First-principles data

revPBE predicts that In2NAs (P3m1, #156) (on the lattice of In2NP) has a density of states within about 0.2 eV of the Fermi level of 0.160 states/eV per atom and a mean Fermi velocity of 3.916 10⁵ m/s. PBE gives Ti3W3Sb2 (R32, #155) a density of states within about 0.2 eV of the Fermi level of 0.474 states/eV per atom. PBE predicts that ZrTaN2 (P-3m1, #164) has a density of states within about 0.2 eV of the Fermi level of 0.423 states/eV per atom and a mean Fermi velocity of 4.944 10⁵ m/s. PBEsol gives PdNi (C2/m, #12) a density of states within about 0.2 eV of the Fermi level of 1.549 states/eV per atom, a spin polarisation near the Fermi level of -74.43 % and a largest spin moment on one atom of 0.845 μB. TPSS gives Nb2SiN (P4/mmm, #123) a density of states within about 0.2 eV of the Fermi level of 0.614 states/eV per atom and a mean Fermi velocity of 5.460 10⁵ m/s. vdW-DF-cx predicts that MnFe4Pt2Ni3 (Pm, #6) (+1% uniaxial strain along [010]) has a density of states within about 0.2 eV of the Fermi level of 0.719 states/eV per atom, a spin polarisation near the Fermi level of -43.54 % and a largest spin moment on one atom of 3.296 μB. vdW-DF-C09 predicts that RhPt (R-3m, #166) (on the lattice of CoPt) has a density of states within about 0.2 eV of the Fermi level of 1.413 states/eV per atom and a mean Fermi velocity of 4.962 10⁵ m/s. PBEsol predicts that cubic Laves phase LaRh2 (remark: doubtful) has a density of states within about 0.2 eV of the Fermi level of 0.498 states/eV per atom.